Simulation summary

Calculations on La₂MoO₆ [I4₁/acd] with r2SCAN yield a compression modulus of 104 GPa. With OFR2, we obtain for Fe3Zn [Fm-3m] a maximum local magnetic moment of 2.57 Bohr magnetons, a net magnetization of 1.80 T, an unsigned degree of spin polarisation at EF of 57 % and an E(lowest non-FM order) − E(FM) of 83 meV per magnetic atom. Calculations on B₄Nb₃W [Amm2] with r2SCAN yield a formation enthalpy of -0.75 eV atom⁻¹. With r2SCAN, we obtain for Au2InGe3As [Pmma] a formation enthalpy of -0.04 eV atom⁻¹. With HSE06, we obtain for K₂O₄Zr [Pbcn] a calculated smallest valence-to-conduction band separation at the same k-point of 5.57 eV. With HSE06 with spin-orbit coupling where it matters, averaged at 300 K, over all directions, we obtain for AgBr₃Sn [R3c] a ⟨mh*⟩ (HSE06) of 1.18 mₑ. Calculations on Li2Pb3Cl8 [C2/m] with HSEsol yield a formation enthalpy of -1.41 eV atom⁻¹. With r2SCAN, we obtain for the (102) AgF₈KY₂ surface [P2₁/m] a specific surface energy of 0.54 J/m2. With PBEsol, we obtain for CoSc₅Se₅ [C2/m] a modulus of rigidity of 32 GPa and a tensile modulus of 84 GPa. With r2SCAN, we obtain for Ag₂BaS₄Ti [I222] a formation enthalpy of -1.27 eV atom⁻¹. Calculations on Ag₂BiBrF₄ [C2/m] with HSE06 yield a total magnetic moment per atom of 0.00 μ_B/atom. Calculations on Be₄Hf₁₀HgSi₈Ta₂Te₄ [C2/m] with r2SCAN yield a total magnetic moment per atom of 0.00 μ_B/atom. Calculations on scheelite-type MoO₄Sr with r²SCAN+rVV10 yield a total magnetic moment per atom of 0.00 μ_B/atom. Calculations on I₂O₁₈Zn₁₁ [P-3] with r2SCAN yield a modulus of rigidity of 28 GPa and a tensile modulus of 78 GPa. Calculations on AgCd₇Mg₈Te₁₆ [Pm] with r2SCAN yield a compression modulus of 38 GPa. With r2SCAN, we obtain for a neutral calcium vacancy in Ca₂₁HgSn₆Te₂₈ [R-3] a ΔM_tot per vacancy of 0.00 Bohr magnetons. Calculations on Li3Mn4O8 [P43212] with r²SCAN+U yield a modulus of rigidity of 63 GPa and a tensile modulus of 159 GPa. Calculations on S₃SeW₂ [Pbcm] with r²SCAN+rVV10 yield a V/N of 18.8 Å³ per atom. With r2SCAN, we obtain for interstitial H in Pd4Zn3Si [Im-3m] (remark: in a cell of 8 atoms) a binding energy of a single interstitial H atom of -0.59 eV and a ΔV on adding one H atom of 6.1 Å³. Calculations on Cu3VTe3Se [R3m] (elements: metals) with r2SCAN (remark: another defect is cheaper) yield a minimum swap energy ΔE_swap over pairs of unlike atoms of 2.21 eV. With r2SCAN, we obtain for K4SnO [F-43m] a mass per unit volume of 2.34 g cm⁻³, a decomposition energy (negative if stable) of 113 meV atom⁻¹, an energy of cohesion of 2.21 eV atom⁻¹ and a Fermi-level density of states of 0.38 per eV per atom. Calculations on Cs₁₈O₁₇Ti₄ [P-1] with r2SCAN yield a compression modulus of 25 GPa. With r²SCAN+rVV10, we obtain for Ge₅KNi₅Sr₂ [P4/mmm] a total magnetic moment per atom of 0.00 μ_B/atom. With optB86b-vdW, we obtain for I₂Nb [I-4m2] a net magnetization of 0.00 T and an unsigned degree of spin polarisation at EF of 0.00 %. Calculations on the (100) K₂Mo₃Te₄ surface [Pm-3m] with r2SCAN yield a specific surface energy of 0.19 J/m2. Calculations on Na₂₂S₃₁Sb₇ [P2] with r2SCAN yield a formation enthalpy of -0.89 eV atom⁻¹. Calculations on Al₂O₇SrY₂ [I4/mmm] with HSE06 yield a calculated bandgap energy of 5.44 eV. Calculations on Al₅Rb₂Ru₁₂Sb₂Zr₉ [P-4m2] with r2SCAN yield a surface energy for the energetically favored orientation and termination of 0.07 J/m2 and an electron work function for the energetically most favorable surface orientation and termination of 1.47 eV. With PBEsol, we obtain for O₅Sn₂W [Cmcm] a mass per unit volume of 5.97 g cm⁻³ and a decomposition energy (negative if stable) of 115 meV atom⁻¹. With r²SCAN+U, we obtain for BaO₃V [P1] a formation enthalpy of -2.89 eV atom⁻¹. Calculations on the (311) double perovskite AlO₆Sr₂Ta surface [Fm-3m] with r2SCAN yield a specific surface energy of 1.53 J/m2. Calculations on MgPdTb [P-62m] with r2SCAN (remark: 4f moments left out) yield a total magnetic moment per atom of 0.00 μ_B/atom.